First-principles data

AM05 run on ZnCuAl4O8 (F-43m) (remark: doubtful: it includes the strain energy of another functional's geometry) finished: formation energy per atom = -2.37 eV/atom
r2SCAN run on Fe₃Al₄ (C2/m) finished: formation energy per atom = -0.25 eV/atom
PBEsol run on La₆Ni₄N₆SbP₃ (Amm2) finished: formation energy per atom = -1.19 eV/atom
r²SCAN+SOC run on LaYInGa (F-43m) finished: formation energy per atom = -0.61 eV/atom
vdW-DF-cx run on Cd₄Sn₃GeAs₈ (C2) (remark: doubtful: it includes the strain energy of another functional's geometry) finished: formation energy per atom = -0.05 eV/atom
BEEF-vdW run on Li₂NbO₃ (C2/m) (remark: doubtful: it includes the strain energy of another functional's geometry) finished: formation energy per atom = -2.41 eV/atom
HSE06 run on NbMo (P4/nmm) (remark: doubtful: it includes the strain energy of another functional's geometry) finished: formation energy per atom = -0.09 eV/atom
PET-OMAD-S (machine-learned potential) run on Sr₂Ag (Pnma) finished: formation energy per atom = -0.17 eV/atom
MACE-MPA-0 (machine-learned potential) run on α-quartz SiO2 (P3221) finished: formation energy per atom = -2.97 eV/atom; vs observed: formation enthalpy = -910.7 kJ/mol, or -3.146 eV/atom (alpha quartz, single crystal, 298.15 K)
SCAN run on CsZnAgS2 (Cmme) (remark: doubtful: it includes the strain energy of another functional's geometry) finished: formation energy per atom = -0.94 eV/atom
PBEsol run on La₃Y₅ScGa₆ (F222) finished: formation energy per atom = -0.45 eV/atom
r²SCAN+D3(BJ) run on GeTiTe₃ (R3̄), two-dimensional (2D) nanosheet, 1L (remark: doubtful) finished: formation energy per atom = -0.37 eV/atom
r²SCAN+SOC run on La5AgIn4 (P4/mmm) (remark: doubtful: it includes the strain energy of another functional's geometry) finished: formation energy per atom = -0.57 eV/atom
MS-PBEl run on scheelite-type LuVO₄ (I4₁/a) (remark: doubtful: it includes the strain energy of another functional's geometry) finished: formation energy per atom = -2.88 eV/atom
r2SCAN run on RbCaBrI₂ (P2₁/m) finished: formation energy per atom = -2.06 eV/atom
r²SCAN+D3(BJ) run on Ti₂Sn (Cmcm) finished: formation energy per atom = -0.38 eV/atom
r²SCAN+SOC run on VRuRhZn (F4̄3m) finished: formation energy per atom = -0.45 eV/atom
rev-vdW-DF2 run on TaSeS (Cm) (remark: doubtful: it includes the strain energy of another functional's geometry) finished: formation energy per atom = -1.02 eV/atom
LDA run on Ca₃Hg₂AsP₃ (Cm) (remark: doubtful: it includes the strain energy of another functional's geometry) finished: formation energy per atom = -0.75 eV/atom
r²SCAN+D3(BJ)-ATM+SOC run on Zr₅Cu₂Al (I4/mmm) (remark: doubtful: it includes the strain energy of another functional's geometry) finished: formation energy per atom = -0.21 eV/atom
PBEsol run on Ti₄Pt₄AlInSb₂ (I4̄) finished: formation energy per atom = -0.82 eV/atom
LDA run on Ta₂SnTe₆ (C2/m) finished: formation energy per atom = -0.24 eV/atom
HSE06 run on MgLa₂HfO₆ (R3̄) finished: formation energy per atom = -3.44 eV/atom
r2SCAN run on PbZrO₃ (R3̄) finished: formation energy per atom = -2.72 eV/atom